Calculated properties

We ran hybrid DFT (HSE06) on KLi2AsS4 in I-42m and found that its highest zone-center phonon frequency of the computed cell is 425.5 cm-1.
When FeRbS₂ in No. 15 (on the lattice of RbFeSe2) is calculated with MACE-MPA-0 (machine-learned potential), the highest zone-center phonon frequency of the computed cell is 359.5 cm-1.
When AgPd₂Pt₂ in No. 12 is calculated with PET-MAD-S 1.6 (machine-learned potential), the highest zone-center phonon frequency of the computed cell is 208.2 cm-1.
When CdZn₃At₈ in No. 164 is calculated with HSE06+D3, the highest zone-center phonon frequency of the computed cell is 143.1 cm-1 and the enthalpy of mixing ΔH_mix from the P3̄m1 end members CdAt₂ and ZnAt₂ is 6.313 meV atom⁻¹.
When Si₂Se₃O in No. 5 is calculated with DFT (PBEsol), the highest zone-center phonon frequency of the computed cell is 965.9 cm-1.
When Pb₂Sn₂S₃Se in No. 47 is calculated with WC, the highest zone-center phonon frequency of the computed cell is 213.3 cm-1.
We ran MACE-MPA-0 (machine-learned potential) on K2PbSe2O8 in R-3m and found that its highest zone-center phonon frequency of the computed cell is 824.9 cm-1.
We ran r2SCAN+D3(BJ)-ATM on HfMgGeO₅ in No. 36 and found that its highest zone-center phonon frequency of the computed cell is 784.2 cm-1.
When GaTi₃C in No. 221 is calculated with DFT (r2SCAN), the highest zone-center phonon frequency of the computed cell is 704.7 cm-1, the isotropic Poisson ratio (VRH) is 0.238, the longitudinal sound speed in the polycrystalline material is 7.591 km/s, the transverse sound velocity v_t of the polycrystalline aggregate is 4.449 km/s and the Debye temperature from elastic constants is 605.1 K.
When TaBaNO₂ in No. 99 is calculated with r2SCAN+D3(BJ)-ATM, the highest zone-center phonon frequency of the computed cell is 926.5 cm-1.
We ran PET-OMAD-S (machine-learned potential) on ZrTl₂Cl₄I₂ in No. 12 and found that its highest zone-center phonon frequency of the computed cell is 304.6 cm-1.
When NiAl in No. 65 is calculated with EAM (force field), the highest zone-center phonon frequency of the computed cell is 319.2 cm-1.